| Crystal | Space group | Case | Theory | Remark | Result |
|---|---|---|---|---|---|
| scandium tantalate | I4_1md, tetragonal | - | DFT (PBEsol) | - | hole conductivity effective mass (directional harmonic mean) 2.221 m₀ |
| zinc metasilicate | C2/m, monoclinic | uniaxial ε_[010] = -2.25%, ε⊥ = 0 | GLLB-SC | doubtful | hole conductivity effective mass (directional harmonic mean) 1.457 m₀ |
| Ga5AlP6 | P3m1, trigonal | under uniaxial strain of -1% in the [1-100] direction | DFT-LDA | - | hole conductivity effective mass (directional harmonic mean) 0.251 m₀ |
| WSSe | - | sheet | LAK | doubtful | hole conductivity effective mass (directional harmonic mean) 2.591 m₀ |
| ScGaO3 | P6_3/mmc, hexagonal | - | RPBE | - | hole conductivity effective mass (directional harmonic mean) 1.110 m₀ |
| NaAlSi2O6 jadeite | - | ε_biax = +0.75% in the (001) plane | DFT (PBE) | - | hole conductivity effective mass (directional harmonic mean) 2.642 m₀; ΔE vs. the undeformed cell 0.702 meV atom⁻¹; mean in-plane stress σ∥ (positive = tensile) 1.747 GPa |
| InGa2Al2P5 | Imm2, orthorhombic | ε_biax = -2.4% in the (010) plane | vdW-DF-cx | - | hole conductivity effective mass (directional harmonic mean) 0.265 m₀; ΔE vs. the undeformed cell 12.80 meV atom⁻¹; mean in-plane stress σ∥ (positive = tensile) -3.975 GPa |
| Ba2PbSnO6 | I4/m, tetragonal | at 6 GPa | r2SCAN meta-GGA | - | hole conductivity effective mass (directional harmonic mean) 1.505 m₀ |
| alpha-gallium arsenate | - | ε_biax = -1.5% in the (11-20) plane | DFT (PBE) | doubtful | hole conductivity effective mass (directional harmonic mean) 8.486 m₀ |
| SnSiSe4 | C2, monoclinic | - | SCAN | - | hole conductivity effective mass (directional harmonic mean) 1.036 m₀ |
| SnSi2O6 | C222, orthorhombic | - | DFT (PBE) | doubtful | hole conductivity effective mass (directional harmonic mean) 2.027 m₀ |
| YAl3Ga2N6 | P3m1, trigonal | - | r2SCAN meta-GGA | - | hole conductivity effective mass (directional harmonic mean) 0.582 m₀ |